{"compound": "CaVZnF6", "space_group": "P312", "method": "AM05", "largest atomic spin magnetic moment [μ_B]": 2.691}
{"compound": "CaLa₂Te₃", "space_group": "P3̄m1", "method": "OFR2", "electronic DOS in a window of about ±0.2 eV centered on the Fermi energy [states/eV per atom]": 0.468}
{"compound": "BaO₁₈Pb₅Sr₂Ta₄", "space_group": "P6̄", "method": "SevenNet-0 (machine-learned potential)", "atomic volume [A^3/atom]": 16.7}
{"compound": "As₂B₄PSb", "space_group": "Pmm2", "system": "under biaxial strain of +0.5% in the (100) plane", "method": "PBEsol+D3(BJ)", "strain-induced change in total energy [meV atom⁻¹]": 0.706, "direction-averaged in-plane stress σip (positive for tension) [GPa]": 1.790}
{"compound": "RbAg2AuS2", "space_group": "C2/m", "method": "PBEsol", "atomic volume [A^3/atom]": 27.5}
{"compound": "Pd4SnBi", "space_group": "F-43m", "method": "r2SCAN", "calculated bandgap [eV]": 0.00}
{"compound": "BaHgP₂Sr", "space_group": "Cmc2₁", "method": "r2SCAN", "atomic volume [A^3/atom]": 28.6}
{"compound": "Pb2SBr2", "space_group": "R-3m", "method": "r2SCAN+rVV10", "atomic volume [A^3/atom]": 31.2}
{"compound": "SnTiSiGeO7", "space_group": "P1", "method": "TASK", "remark": "doubtful", "electron effective mass m* [m0]": 4.33}
{"compound": "Ge₂NiYZn", "space_group": "I4̄m2", "method": "SevenNet-0 (machine-learned potential)", "atomic volume [A^3/atom]": 17.3}
{"compound": "K2HfNbO6", "space_group": "Fm-3m", "method": "rSCAN", "remark": "doubtful: it includes the strain energy of another functional's geometry", "heat of formation [eV/atom]": -2.83}
{"compound": "CuV", "space_group": "P4/mmm", "method": "r2SCAN", "remark": "doubtful", "average nearest-neighbour interatomic distance [angstrom]": 2.455, "a [angstrom]": 2.455, "c-axis lattice parameter [angstrom]": 4.064}
{"compound": "Zr6Nb", "space_group": "R-3", "method": "PBEsol", "electronic DOS in a window of about ±0.2 eV centered on the Fermi energy [states/eV per atom]": 1.358, "G_VRH [GPa]": 13.77, "VRH Young's modulus [GPa]": 39.48, "C11 [GPa]": 132.3, "C12 [GPa]": 93.95, "C13 [GPa]": 73.50}
{"compound": "Sb₂O₃ (antimony trioxide)", "space_group": "P2₁/c", "system": "under biaxial strain of -3.6% in the (010) plane", "method": "evGW0@r2SCAN", "calculated bandgap [eV]": 3.43, "experiment": "unstrained Sb2O3 (senarmontite, Fd-3m): band gap 4.2 eV"}
{"compound": "AuRuSi₂Sr₂", "space_group": "P4̄m2", "method": "PET-MAD-S 1.6 (machine-learned potential)", "remark": "doubtful: it relaxed to a cell whose proportions differ from the given one's by over 8%", "compression modulus [GPa]": 32}
{"compound": "AgCu₂I₄", "space_group": "I4̄", "method": "PBEsol", "compression modulus [GPa]": 21}